Computed values

## a-InGaZnO4 at a low density of 4.75 g/cm³, O atom (bonded to 1 In and 3 Zn; 3.38 Å from the defect) at an O vacancy holding one H (charge +1; as H on metal; the missing O was bonded to 3 In; nearest metals In at 1.9 Å, In at 2.1 Å, In at 2.1 Å, Zn at 3.2 Å and Zn at 3.4 Å)
HSE06 on r2SCAN geometries results
remark: such values missed their lab check; a learned potential made the glass
¹⁷O C_Q: -1.13 MHz

## amorphous multicomponent oxide with In, Ga and Zn cations in a mole ratio of 1:3:2, O atom (bonded to 1 In, 1 Ga and 1 Zn; 3.42 Å from the defect) at an O vacancy holding one H (charge -1; as H on metal; the missing O was bonded to 3 Ga; nearest metals Ga at 1.4 Å, In at 2.1 Å, Zn at 2.4 Å, Ga at 3.3 Å and Ga at 3.4 Å)
LAK on r2SCAN geometries results
remark: such values missed their lab check; a learned potential made the glass; metals trap two of the electrons, and in HSE06 such forms are almost never as stable as charge +1
¹⁷O C_Q: 3.94 MHz

## amorphous In2O3, O atom (bonded to 4 In at 2.11 to 2.19 Å), defect-free quenched configuration #4
r2SCAN with semicore states results
remark: such values missed their lab check; a learned potential made the glass
¹⁷O C_Q: -1.17 MHz

## amorphous In-Ga-Zn oxide (In:Ga:Zn = 1:1:2), O atom (bonded to 1 In, 1 Ga and 2 Zn; 3.21 Å from the defect) at an O vacancy holding two H (charge 0; as two H on metals; the missing O was bonded to 1 In, 1 Ga and 2 Zn; nearest metals In at 1.9 Å, Zn at 2.4 Å, Zn at 2.4 Å, Ga at 2.7 Å and Zn at 3.4 Å)
LAK on r2SCAN geometries results
remark: such values missed their lab check; a learned potential made the glass; includes a lasting rearrangement of the glass
¹⁷O C_Q: 2.80 MHz

## amorphous multicomponent oxide with In, Ga and Zn cations in a mole ratio of 5:1:6, O atom (bonded to 4 Zn; 2.54 Å from the defect) at an O vacancy (charge +2; the missing O was bonded to 2 In and 2 Zn; nearest metals Zn at 2.3 Å, In at 2.4 Å, Zn at 2.5 Å, In at 2.6 Å and Zn at 3.0 Å)
LAK on r2SCAN geometries results
remark: such values missed their lab check; a learned potential made the glass
¹⁷O C_Q: 1.83 MHz

## amorphous In-Ga oxide (In:Ga = 1:1), O atom (bonded to 2 In and 2 Ga; 3.72 Å from the defect) at interstitial H (charge -1; as a hydroxyl; nearest metals Ga at 2.3 Å, In at 2.5 Å, In at 2.7 Å, In at 2.7 Å and In at 2.9 Å)
LAK on r2SCAN geometries results
remark: such values missed their lab check; a learned potential made the glass; metals trap two of the electrons, and in HSE06 such forms are almost never as stable as charge +1
¹⁷O C_Q: 2.19 MHz

## amorphous In-Ga-Zn oxide (In:Ga:Zn = 3:1:2), O atom (bonded to 4 Zn; 3.43 Å from the defect) at an O vacancy (charge 0; the missing O was bonded to 2 In and 2 Zn; nearest metals Zn at 1.7 Å, In at 2.0 Å, Zn at 2.3 Å, In at 2.5 Å and In at 3.2 Å)
HSE06 on r2SCAN geometries results
remark: such values missed their lab check; a learned potential made the glass; it may ionize in a larger cell
¹⁷O C_Q: -2.54 MHz

## amorphous Ga2O3, O atom (bonded to 3 Ga; 2.93 Å from the defect) at interstitial H (charge -1; as a hydroxyl; nearest metals Ga at 2.6 Å, Ga at 2.6 Å, Ga at 2.8 Å, Ga at 2.9 Å and Ga at 3.1 Å)
HSE06 on r2SCAN geometries results
remark: such values missed their lab check; a learned potential made the glass; metals trap two of the electrons, and in HSE06 such forms are almost never as stable as charge +1; includes a lasting rearrangement of the glass
¹⁷O C_Q: 6.17 MHz

## amorphous multicomponent oxide with In, Ga and Zn cations in a mole ratio of 3:1:1, O atom (bonded to 1 In, 1 Ga and 1 Zn; 3.13 Å from the defect) at interstitial H (charge -1; as H on metal; nearest metals Zn at 1.7 Å, In at 1.9 Å, In at 3.0 Å, In at 3.3 Å and Ga at 3.4 Å)
LAK on r2SCAN geometries results
remark: such values missed their lab check; a learned potential made the glass; usually not the lowest form at this charge
¹⁷O C_Q: -3.01 MHz

## amorphous gallium zinc oxide with an atomic Ga:Zn ratio of 1:5, O atom (bonded to 4 Zn at 1.89 to 2.00 Å), defect-free quenched configuration #1
LAK on r2SCAN geometries results
remark: such values missed their lab check; a learned potential made the glass
¹⁷O C_Q: -1.21 MHz

## amorphous multicomponent oxide with In, Ga and Zn cations in a mole ratio of 4:2:3, O atom (bonded to 1 Ga and 2 Zn at 1.83 to 2.04 Å), defect-free quenched configuration #5
HSE06 on r2SCAN geometries results
remark: such values missed their lab check; a learned potential made the glass
¹⁷O C_Q: -4.48 MHz

## amorphous Ga-Zn oxide (Ga:Zn = 2:1), O atom (bonded to 2 Ga and 1 Zn at 1.85 to 1.87 Å), defect-free, quenched sample 2
LAK on r2SCAN geometries results
remark: such values missed their lab check; a learned potential made the glass
¹⁷O C_Q: 4.61 MHz

## amorphous multicomponent oxide with In, Ga and Zn cations in a mole ratio of 10:1:1, O atom (bonded to 3 In and 1 Ga; 3.51 Å from the defect) at an O vacancy holding two H (charge 0; as two H on metals; the missing O was bonded to 3 In and 1 Zn; nearest metals In at 2.1 Å, In at 2.2 Å, Zn at 2.3 Å, In at 3.1 Å and In at 3.2 Å)
r2SCAN results
remark: such values missed their lab check; a learned potential made the glass
¹⁷O C_Q: -2.08 MHz
EFG asymmetry parameter η: 0.27

## amorphous indium gallium oxide with an atomic In:Ga ratio of 1:5, O atom (bonded to 3 Ga at 1.87 to 1.98 Å) (the lower in coupling of 2 such), defect-free quenched configuration #1
r2SCAN results
remark: such values missed their lab check; a learned potential made the glass
¹⁷O C_Q: 6.33 MHz
EFG asymmetry parameter η: 0.19

## amorphous In-Ga-Zn oxide (In:Ga:Zn = 2:1:1), O atom (bonded to 3 In and 1 Zn; 3.24 Å from the defect) at interstitial H (charge +1; as a hydroxyl; nearest metals Zn at 2.6 Å, In at 2.6 Å, In at 2.6 Å, Zn at 3.0 Å and Ga at 3.0 Å)
LAK on r2SCAN geometries results
remark: such values missed their lab check; a learned potential made the glass
¹⁷O C_Q: -1.90 MHz

## amorphous multicomponent oxide with In, Ga and Zn cations in a mole ratio of 5:1:3, O atom (bonded to 3 In and 1 Zn; 2.56 Å from the defect) (the lower in coupling of 2 such) at interstitial H (charge -1; as H on metal; nearest metals In at 1.9 Å, In at 1.9 Å, In at 2.5 Å, In at 2.8 Å and Zn at 3.3 Å)
LAK on r2SCAN geometries results
remark: such values missed their lab check; a learned potential made the glass; usually not the lowest form at this charge
¹⁷O C_Q: 1.28 MHz